DFT results

According to HSE06 ΔSCF on r²SCAN+rVV10 geometries, a Cl atom (bonded to Hf of the surface) of reacted Cl2 (split into Cl (on Hf) and Cl (on O)) on clean monoclinic HfO2(001) surface (adsorbed at a surface density of 0.95 × 10¹⁴ per cm²) (remark: its lab check passed, but had no case like this; the surface is metastable, as it has a lower form; other products may be lower) has a core-level Cl 2p3/2 binding energy (from the vacuum level of the adsorbate-free surface, calibrated to one measured line) of 204.08 eV. At the r²SCAN ΔSCF on r²SCAN+rVV10 geometries level, a surface Cl atom (bonded to Ge, and to Ga of the adsorbate; 0.1 Å above the adsorbate-free surface's top heavy atom) beside reacted GaEt3 (split into C4H10ClGa (with Cl from the slab, on Cl) and C2H5 (on Ge)) on Si0.5Ge0.5(100)-(2×1) slab whose dimer atoms each carry one Cl (adsorbed at a surface density of 0.82 × 10¹⁴ per cm²) (remark: its lab check passed, but had no case like this; one random arrangement of the alloy; other products may be lower) shows a core-level Cl 2p3/2 binding energy (from the vacuum level of the adsorbate-free surface, calibrated to one measured line) of 204.78 eV.